When neutral v_S (site 6 of 8) in ordered ZrW0.5Mo0.5S4 (Pm) (24-atom supercell) is calculated with r²SCAN+D3(BJ), the mean radial shift ⟨Δr⟩ of the defect's first neighbours (negative if inward) is 0.149 angstrom and the maximum atomic displacement in the host lattice is 0.384 angstrom.
When a neutral Sr vacancy (site 1 of 4) in Sr4Zr4O11 (P1) (38-atom cell) is calculated with HSE06 hybrid DFT, the mean radial shift ⟨Δr⟩ of the defect's first neighbours (negative if inward) is 0.205 angstrom and the maximum atomic displacement in the host lattice is 0.333 angstrom.
We ran r2SCAN meta-GGA on a neutral V-on-Ru antisite in TaVRuAl (F-43m) (32-atom cell) (remark: doubtful) and found that its mean radial shift ⟨Δr⟩ of the defect's first neighbours (negative if inward) is 0.022 angstrom and its maximum atomic displacement in the host lattice is 0.032 angstrom.
When a neutral Al-on-Hf antisite in Hf2PdAl3 (P63/mmc) (36-atom cell) is calculated with r2SCAN meta-GGA, the mean radial shift ⟨Δr⟩ of the defect's first neighbours (negative if inward) is 0.009 angstrom and the maximum atomic displacement in the host lattice is 0.127 angstrom.
We ran r2SCAN meta-GGA on a neutral Sb vacancy (next to 10 Zr) in Zr10MnSb5 (C2) (32-atom cell) and found that its mean radial shift ⟨Δr⟩ of the defect's first neighbours (negative if inward) is -0.063 angstrom and its maximum atomic displacement in the host lattice is 0.327 angstrom.
We ran HSE06 hybrid DFT on neutral v_F in RaSnF6 (R-3) (24-atom supercell) and found that its mean radial shift ⟨Δr⟩ of the defect's first neighbours (negative if inward) is -0.135 angstrom and its maximum atomic displacement in the host lattice is 0.213 angstrom.
We ran r2SCAN meta-GGA on neutral Ga_Rh in TaRhCuGa (F-43m) (32-atom supercell) and found that its mean radial shift ⟨Δr⟩ of the defect's first neighbours (negative if inward) is 0.056 angstrom and its maximum atomic displacement in the host lattice is 0.057 angstrom.
We ran r2SCAN meta-GGA on neutral Y_Pd in Y3Pd3Ag2 (P63/mcm) (32-atom supercell) and found that its mean radial shift ⟨Δr⟩ of the defect's first neighbours (negative if inward) is 0.300 angstrom and its maximum atomic displacement in the host lattice is 1.952 angstrom.
We ran r2SCAN meta-GGA on neutral v_Hf (site 1 of 2) in Hf4ZnC2Sb (P-6m2) (32-atom supercell) and found that its mean radial shift ⟨Δr⟩ of the defect's first neighbours (negative if inward) is 0.127 angstrom and its maximum atomic displacement in the host lattice is 0.222 angstrom.
When a neutral Sc-on-Co antisite in ScCoNiGa (F-43m) (32-atom cell) is calculated with r2SCAN meta-GGA, the mean radial shift ⟨Δr⟩ of the defect's first neighbours (negative if inward) is 0.122 angstrom and the maximum atomic displacement in the host lattice is 0.127 angstrom.
We ran r2SCAN meta-GGA on a neutral Ba vacancy in Ba2Pd6SnP (R-3m) (30-atom cell) and found that its mean radial shift ⟨Δr⟩ of the defect's first neighbours (negative if inward) is -0.019 angstrom and its maximum atomic displacement in the host lattice is 0.252 angstrom.
We ran r²SCAN+D3(BJ) on neutral v_S (site 2 of 5) in ordered Hf0.2Ti0.8S2 (P-3m1) (60-atom supercell) and found that its mean radial shift ⟨Δr⟩ of the defect's first neighbours (negative if inward) is 0.217 angstrom and its maximum atomic displacement in the host lattice is 0.222 angstrom.
When neutral v_O (site 1 of 5) in Lu2Si2O7 (P21/m) (44-atom supercell) is calculated with HSE06 hybrid DFT, the mean radial shift ⟨Δr⟩ of the defect's first neighbours (negative if inward) is -0.243 angstrom and the maximum atomic displacement in the host lattice is 0.263 angstrom.
When neutral v_Ga (next to 3 P and 1 Sb) in ordered GaP0.8Sb0.2 (I-4) (30-atom supercell) is calculated with r2SCAN meta-GGA, the mean radial shift ⟨Δr⟩ of the defect's first neighbours (negative if inward) is -0.274 angstrom and the maximum atomic displacement in the host lattice is 0.722 angstrom.
When neutral Te_Se in Y8SiTe3Se3 (R-3m) (30-atom supercell) is calculated with r2SCAN meta-GGA, the mean radial shift ⟨Δr⟩ of the defect's first neighbours (negative if inward) is 0.130 angstrom and the maximum atomic displacement in the host lattice is 0.160 angstrom.
When neutral v_Ti in TiWP2 (P-3m1) (36-atom supercell) is calculated with r2SCAN meta-GGA, the mean radial shift ⟨Δr⟩ of the defect's first neighbours (negative if inward) is -0.023 angstrom and the maximum atomic displacement in the host lattice is 0.034 angstrom.
When neutral v_Pd in ThPdPb (F-43m) (24-atom supercell) is calculated with r2SCAN meta-GGA, the mean radial shift ⟨Δr⟩ of the defect's first neighbours (negative if inward) is -0.055 angstrom and the maximum atomic displacement in the host lattice is 0.092 angstrom.
When neutral Mg_Au in MgAu2O4 (C2/c) (28-atom supercell) is calculated with r2SCAN meta-GGA, the mean radial shift ⟨Δr⟩ of the defect's first neighbours (negative if inward) is 0.015 angstrom and the maximum atomic displacement in the host lattice is 0.434 angstrom.
We ran r2SCAN meta-GGA on neutral Ga_V (site 2 of 2) in V3GaN (Cmcm) (30-atom supercell) and found that its mean radial shift ⟨Δr⟩ of the defect's first neighbours (negative if inward) is 0.049 angstrom and its maximum atomic displacement in the host lattice is 0.086 angstrom.
When neutral v_Pb in PdPbF6 (R-3m) (32-atom supercell) is calculated with r2SCAN meta-GGA, the mean radial shift ⟨Δr⟩ of the defect's first neighbours (negative if inward) is 0.118 angstrom and the maximum atomic displacement in the host lattice is 0.198 angstrom.
We ran r2SCAN meta-GGA on neutral v_B in NaSr3Be3B3O9F4 (R3m) (46-atom supercell) and found that its mean radial shift ⟨Δr⟩ of the defect's first neighbours (negative if inward) is -0.043 angstrom and its maximum atomic displacement in the host lattice is 0.316 angstrom.
We ran r2SCAN meta-GGA on a neutral Al-on-Sr antisite in Sr2Pt3NiAl4 (P-4m2) (30-atom cell) and found that its mean radial shift ⟨Δr⟩ of the defect's first neighbours (negative if inward) is -0.043 angstrom and its maximum atomic displacement in the host lattice is 0.158 angstrom.
When neutral Sn_S (next to 3 Pb and 2 Sn) in Pb3SnS4 (Amm2) (24-atom supercell) is calculated with r²SCAN+rVV10, the mean radial shift ⟨Δr⟩ of the defect's first neighbours (negative if inward) is 0.070 angstrom and the maximum atomic displacement in the host lattice is 0.231 angstrom.
We ran r2SCAN meta-GGA on neutral Au_Zn in Y2AuZn (Fm-3m) (32-atom supercell) and found that its mean radial shift ⟨Δr⟩ of the defect's first neighbours (negative if inward) is -0.017 angstrom and its maximum atomic displacement in the host lattice is 0.079 angstrom.
We ran r2SCAN meta-GGA on neutral In_Ga (site 3 of 5) in ordered In0.125Ga0.625Al0.25As (R3m) (48-atom supercell) and found that its mean radial shift ⟨Δr⟩ of the defect's first neighbours (negative if inward) is 0.135 angstrom and its maximum atomic displacement in the host lattice is 0.154 angstrom.
When neutral Ag_Te in Pd4Ag3Te (I4/mmm) (32-atom supercell) is calculated with r2SCAN meta-GGA, the mean radial shift ⟨Δr⟩ of the defect's first neighbours (negative if inward) is 0.022 angstrom and the maximum atomic displacement in the host lattice is 0.166 angstrom.
When a neutral Ga vacancy (site 1 of 2) in YGa6Al (P4/mmm) (64-atom cell) is calculated with r2SCAN meta-GGA, the mean radial shift ⟨Δr⟩ of the defect's first neighbours (negative if inward) is -0.076 angstrom and the maximum atomic displacement in the host lattice is 0.598 angstrom.
We ran r2SCAN meta-GGA on neutral v_Be (site 1 of 2) in Be2Ru (P63/mmc) (36-atom supercell) and found that its mean radial shift ⟨Δr⟩ of the defect's first neighbours (negative if inward) is -0.044 angstrom and its maximum atomic displacement in the host lattice is 0.048 angstrom.
We ran r2SCAN meta-GGA on a neutral La vacancy in MgLa2Pd3As4 (P-4m2) (40-atom cell) and found that its mean radial shift ⟨Δr⟩ of the defect's first neighbours (negative if inward) is -0.006 angstrom and its maximum atomic displacement in the host lattice is 0.243 angstrom.
When neutral v_O (site 4 of 4) in CaB2O4 (P1) (28-atom supercell) is calculated with HSE06 hybrid DFT, the mean radial shift ⟨Δr⟩ of the defect's first neighbours (negative if inward) is -0.231 angstrom and the maximum atomic displacement in the host lattice is 0.724 angstrom.
When neutral v_Li (next to 4 Li and 4 Pd) in Li2PdSb (F-43m) (32-atom supercell) is calculated with r2SCAN meta-GGA, the mean radial shift ⟨Δr⟩ of the defect's first neighbours (negative if inward) is -0.129 angstrom.
We ran r2SCAN meta-GGA on neutral v_Sn (site 3 of 6) in ordered Sn0.5Ge0.25Si0.25 (Pm) (24-atom supercell) and found that its mean radial shift ⟨Δr⟩ of the defect's first neighbours (negative if inward) is -0.246 angstrom and its maximum atomic displacement in the host lattice is 0.493 angstrom.